DFT results

formula & case & theory & adhesion energy between the two layers [J m⁻²] \\
\hline
plumbous iodide & freestanding sheet, bilayer, one layer rotated by 180°, I over deeper-lying I & revPBE+D3 & 0.200 \\